Simulation summary

Compound; Space group; expt.; Theory; Remark; Result
CsCl-type thallium chloride; -; hole mass = 0.98 m_e (CsCl structure, along perpendicular, polaron mass, X point); r2SCAN+rVV10, averaged at 300 K; -; average effective mass of holes 0.46 m_e
Y₆WO₁₂; R3̄; -; HSE06 hybrid DFT; -; theoretical minimum vertical gap between the valence and conduction bands 4.60 eV
Ti₂MoB₂; Cmmm; -; DFT (PBEsol); -; "logarithmically averaged phonon energy ħω_log 27.6 meV; London magnetic penetration depth of the defect-free crystal 41 nm; clean-limit coherence length 561 nm; superconducting gap anisotropy on the Fermi surface 76 %; λ_ep⟨(ħω)²⟩ 507 meV²; thermodynamic critical field H_c at 0 K 11 mT"
RbHgScSe3; Cmcm; -; r2SCAN+rVV10; without LO-TO splitting; highest Γ-point phonon frequency 247 cm-1
ordered Na₀.₅Li₀.₅N₃; P3m1; -; r2SCAN meta-GGA; -; volume 13.8 Å^3/atom
MgZnSi₂O₆; C2/c; -; r2SCAN meta-GGA; -; "electron density-of-states effective mass 0.48 m_e; m*_e along the lightest axis 0.41 m_e; m*_e along the heaviest axis 0.55 m_e; splitting between the lowest and next conduction bands at the conduction band minimum 2.53 eV; hole DOS mass 10.83 m_e; m_h* along the lightest direction 6.68 m_e"
CaSnP2Se6; P-1; -; DD-r2SCANH with spin-orbit coupling; -; theoretical electronic band gap 2.36 eV
Ni₃Pb₂Se₂ shandite; -; -; r2SCAN+rVV10; the magnetic order is undecided; "maximum atomic magnetic moment μ_max 0.12 μ_B; spontaneous magnetization 0.03 T; absolute DOS spin polarization at E_F 45 %; ferromagnetic stabilization energy relative to the lowest competing magnetic order 1 meV per magnetic atom"
PaPtP; P6̄m2; -; r2SCAN meta-GGA; -; heat of formation -1.26 eV/atom
CsInSiS₄; P4/nbm; -; r2SCAN+rVV10; -; volume 32.7 Å^3/atom
ThRuI; P3̄m1; -; r2SCAN meta-GGA; the magnetic order is undecided; "maximum atomic magnetic moment μ_max 0.16 μ_B; spontaneous magnetization 0.02 T; absolute DOS spin polarization at E_F 71 %; ferromagnetic stabilization energy relative to the lowest competing magnetic order 3 meV per magnetic atom"
Ti₃Ta₂Mo₂Zn; P4/mmm; -; DFT (PBEsol); -; "logarithmically averaged phonon energy ħω_log 14.7 meV; London magnetic penetration depth of the defect-free crystal 58 nm; clean-limit coherence length 22 nm; superconducting gap anisotropy on the Fermi surface 57 %; λ_ep⟨(ħω)²⟩ 348 meV²"
Ca₂AlVO₆; R3̄; -; r2SCAN meta-GGA; -; volume 10.3 Å^3/atom
La2IrPtI; P-6m2; -; r2SCAN+rVV10; -; net spin moment 0.00 μB per atom
MoGa₄; Im3̄m; -; r2SCAN meta-GGA; -; "density ρ 6.26 g/cm^3; cohesive energy per atom 3.57 eV/atom; DOS at E_F 0.042 per eV per atom"
Pb₂PoSe; R3̄m; -; r2SCAN+rVV10; -; static dielectric constant 575.3